Simulation summary

Al$_{3}$GaP$_{4}$ [P-43m, no. 215] was studied in revPBE (remark: doubtful: it includes the strain energy of another functional's geometry), where its energy of mixing from AlP and GaP in the F-43m structure equals 1.099 meV/atom.
AlGa$_{3}$P$_{4}$ [P-43m, no. 215] was studied in MACE-MPA-0+D3(BJ) (machine-learned potential), where its energy of mixing from AlP and GaP in the F-43m structure equals 3.331 meV/atom.